{"formula": "Lu3 Pt4 Sb4 Y1", "sg": "#215", "xc": "optB88-vdW", "remark": "doubtful: it includes the strain energy of another functional's geometry", "energy of mixing ΔE_mix (reference states: YPtSb and LuPtSb, both in space group F4̄3m) [meV atom⁻¹]": 1.517}